First-principles data

With DFT-HSE06, we obtain for the Sc_Hf-F_O complex in m-HfO2 (charge -1, spin 1/2, on the O site with 3 Hf at a mean 2.08 Å, about C1 symmetry, nucleus: Hf with 6 O at 2.07 to 2.28 Å and 1 F at 2.19 Å, with the most spin) (remark: hardly checked against measurements for such a metal; the orbital term is left out, and may be large; the isotropic part lacks core polarization) a ¹⁷⁷Hf A-tensor eigenvalue of smallest magnitude of 0.19 MHz, an intermediate-magnitude principal value of the ¹⁷⁷Hf hyperfine tensor of -17.4 MHz and a ¹⁷⁷Hf principal hyperfine coupling constant (largest in magnitude) of -25.0 MHz.